Formula, Space group, System, Theory, Remark, Result, lab value
α-quartz silicon(IV) oxide, P3221, "(0001) surface, film 9.1 angstroms in thickness", PBE+D3, -, E_vac − E_VBM 8.34 eV, SiO2 (amorphous): ionisation energy = 9.4 eV
zinc blende ZnSe, -, "substitutional Ga on the Zn site (Ga_Zn), site fraction 1/16", PBEsol, -, substitution energy 1.35 eV, -
LaCe2Ir9, R3m, -, PBEsol, -, LaIr3–CeIr3 mixing energy (R-3m endmembers as reference) 6.987 meV/atom, -
MnP-type NiSi, Pnma, "(001) surface, 13.8 Å film", PBE, -, electron work function 4.40 eV, NiSi (Pnma): work function = 4.82 eV
fluorite-type Al2Cu, Fm-3m, "(110) surface, 6.1 Å film", PBE+D4, doubtful: it includes the strain energy of another functional's geometry, surface energy 1.66 J m⁻², -
BAl2P2As, Imm2, "(100) surface, film 5.5 angstroms in thickness", PBE, -, E_vac − E_VBM 5.34 eV, -
ordered Si0.5Ge0.25Sn0.25, R3m, "(11-20) surface, 4.1 Å thick hydrogen-passivated film", PBE, -, conduction band minimum below the vacuum level 2.92 eV, -
Zr6CN5, C2/m, "(100) surface, 14.5 Å film", LDA, -, surface energy 2.93 J m⁻², -
Ta2PdSe6, C2/m, -, r²SCAN+rVV10, -, average DOS within approximately ±0.2 eV of the Fermi level 0.123 states/eV per atom, -
iron dichloride, R-3m, -, PBE, doubtful: it includes the strain energy of another functional's geometry, formation energy from the elements -0.74 eV/atom, "formation enthalpy = -341.8 kJ/mol (lawrencite, 298 K)"
BeGeAs2, R3m, "substitutional Ga on the Ge site (Ga_Ge), site fraction 1/7", PBEsol, -, substitution energy -0.28 eV, -
Al7InP2As2Sb4, Cm, -, PBEsol, -, formation energy from the elements -0.24 eV/atom, -